Computed values

hydroxylated m-ZrO₂(1̄11) surface (4.5 bridging OH/nm²), reaction [C5H7O2]* + Ru(EtCp)2 → EtCp* + [C5H7O2]Ru(EtCp)* (Ru(EtCp)2 = bis(ethylcyclopentadienyl)ruthenium) at a full inhibitor layer of acetylacetone (enol) (bound by Hacac + OH* → C5H7O2* + H2O; 3.0 per nm²), supercell area of 1.33 nm² | r2SCAN+rVV10 (remark: not checked against measurements; from a constrained structure, not a true saddle) | transition-state energy relative to the separated reactants: 5.32 eV | activation barrier from the adsorbed state: 6.02 eV
amorphous indium gallium oxide (2:1 In:Ga) with one O replaced by N, 3-fold O site, pre-defect distances 1.86/1.94 Å to Ga and 2.26 Å to In | HISS (remark: a learned potential made the glass; not checked against measurements, and a related check on crystals missed; one site in one model) | transition level ε(-/+) measured down from the CBM: 0.90 eV | transition level ε(-/+) measured from the VBM: 2.40 eV
layered hexagonal phase of AlN with a scandium cation fraction of 33.3%, constrained to stay flat, relaxed lattice parameters and positions (zero stress), one Al₃₂Sc₁₆N₄₈ SQS, no configurational averaging | DFT-PBEsol (remark: not checked against measurements) | relative energy with respect to the wurtzite phase: 40.7 meV per formula unit
the bcc Nb(110) / fcc Ir(111) junction, listed from the bottom up, matched at 5:6 surface cells, strained by up to 0.6%, each crystal's close-packed rows turned from the last one's by 19° | DFT-PBEsol (remark: the same calculation in r2SCAN missed its lab check; an idealized interface) | work of adhesion of Ir on Nb: 5.38 J m-2
surface reaction BO(ads) → B(ads) + O(ads) on Si-terminated NiSi₂(111) | optB88-vdW//rev-vdW-DF2 (remark: the same calculation in rev-vdW-DF2 missed its lab check) | barrier height from the adsorbed reactant to the transition state: 2.16 eV
gas-phase reaction Mo(N(CH3)2)4 + SiH3NHSiH3 → Mo(N(SiH3)2)(N(CH3)2)3 + HN(CH3)2, second reactant: a molecular model of an imide bridge; surface modeled: silicon nitride | r2SCAN-D4//ωB97X-D3(BJ) (remark: not checked against measurements) | ΔH_rxn at 298 K: -5.6 kJ mol⁻¹
gas-phase reaction F2 → 2 F | r2SCAN-D4//PBE0-D3(BJ) (remark: not checked against measurements) | enthalpy of reaction at 298 K: 155.1 kJ mol⁻¹
rock salt AlN with Be on 6.25% of the cation sites and compensating vacancies on 2.08% of the N sites, stress-free, one quasi-random Al45Be3N47 cell | DFT-r2SCAN (remark: not checked against measurements) | cell length a: 4.034 Å
amorphous In-Ga-Zn oxide (In:Ga:Zn = 1:1:2), Zn atom (bonded to 4 O; 3.11 Å from the defect) at interstitial H (charge +1; as a hydroxyl; nearest metals Zn at 2.2 Å, Zn at 2.5 Å, In at 2.6 Å, In at 2.8 Å and In at 2.8 Å) | DFT-r2SCAN (remark: such values missed their lab check; a learned potential made the glass) | ⁶⁷Zn NQCC (C_Q): 38.6 MHz | quadrupolar asymmetry: 0.39
3C-silicon carbide, Naᵢ defect, +1 charge state, 1 × 10²⁰ defects per cm³, excluding phonon scattering by free carriers | PBEsol (partly with r2SCAN force constants) + T-matrix and Boltzmann transport (remark: the same calculation in r2SCAN missed its lab check on dopants that give free carriers; the defect's scattering is probably a little low; may not be converged in the phonon mesh) | lattice thermal conductivity (T = 300 K, boundary mean free path Λb = 20 nm): 27.0 W m⁻¹ K⁻¹ | lattice thermal conductivity (T = 300 K, boundary mean free path Λb = 100 nm): 59.5 W m⁻¹ K⁻¹ | lattice thermal conductivity (T = 300 K, boundary mean free path Λb = 1000 nm): 121 W m⁻¹ K⁻¹
non-crystalline SiBCN with 8 atom % H (represented by Si₂₈B₂₄N₅₄C₈H₁₀), one Kr atom, min.-energy site, 1 cell, d(center–nearest atom) = 2.92 Å in pristine glass, min. contact d(Kr···H) = 2.93 Å | PBE0-D3(BJ) on r2SCAN+rVV10 geometries (remark: not checked against measurements; the glass is a bond-switching model) | dissolution energy (referenced to the free gas, negative if favorable): -0.42 eV
cubic Y2O3 (space group Ia-3), Zn on Y's site, on the 24d site with 6 O neighbours at a mean 2.28 Å | DFT-HSE06 | d_min(Zn–O), q = +2: 2.00 Å | zinc displacement from the lattice site in the +2 charge state: 0.64 Å | d_min(Zn–O), q = +1: 1.96 Å | zinc displacement from the lattice site in the +1 charge state: 0.59 Å | d_min(Zn–O), q = -3: 2.04 Å | zinc displacement from the lattice site in the -3 charge state: 1.29 Å
Hf-substituted perovskite SrTiO₃ (1 Hf on Ti sites per 4 formula units), (111) film at 0% biaxial strain, space group P1, pseudocubic axes a ≤ b ≤ c, single domain at 0 K and fixed strain | DFT-PBEsol (remark: the same calculation in r2SCAN+rVV10 missed its lab check; for one orientation of the dopants; seems to include a switch that may be irreversible; the cell is polar, so this may be a frozen ferroelectric's response; omits the quantum motion that keeps real SrTiO3 non-polar) | through-thickness large-signal dielectric constant κ for a ±1 MV/cm field swing: 169 | induced out-of-plane polarisation at a field of 1 MV/cm, in the stiffer sense: 5.93 μC cm⁻² | energy stored per unit volume at a through-thickness field of 1 MV/cm of the stiffer polarity: 2.87 J/cm³
4H-SiC (P63mc) with P on 2.08% of the Si sites (1.0×10²¹ cm⁻³), periodic array of neutral dopants, site beside 4 C (quasi-cubic), at the undoped r2SCAN lattice, site symmetry 3m, no spin-orbit coupling | HSE06 on r2SCAN geometries (remark: not checked against measurements; another form is close in energy, and other methods may prefer it) | change in energy on doping of the lowest level arising from the conduction band edge splitting: -0.106 eV | spectral weight of the lowest level of the split conduction band edge: 33 % | conduction band edge shift ΔEc on doping (second-lowest split level): -0.049 eV | spectral weight of the second-lowest sublevel of the split CBM: 62 %
a free-standing (011) film of 8 cation layers cut from polar orthorhombic (Pca21) HfO2, polar axis c, with 1 × (O replaced by NH) on each face per 37 Å² cell | PBEsol on r2SCAN+rVV10 geometries (remark: not checked against measurements) | ΔE_bulk of the parent phase relative to the m-phase (P21/c): 60.0 meV per cation
hafnium carbide (space group Fm3̄m), glide on (110) with slip vector 1/2[11̄0] | RPBE on r2SCAN geometries (remark: not checked against measurements) | unstable SFE with out-of-plane relaxation only: 2121 mJ/m²